Simulation summary

Task: estimate the r2SCAN + T-matrix and Boltzmann transport result for Fe_C in 4H-SiC (polytype 4H, Fe relaxed away from the quasi-cubic C position, resembling a vacancy–interstitial pair, 1×10²⁰ neutral defects per cm³, mean over directions) (remark: this method missed its lab check).
Answer: lattice thermal conductivity at 300 K (free paths limited by boundaries to 20 nm) 22.1 W/(m K), lattice thermal conductivity at 300 K (free paths limited by boundaries to 100 nm) 41.5 W/(m K) and lattice thermal conductivity at 300 K (free paths limited by boundaries to 1000 nm) 67.0 W/(m K)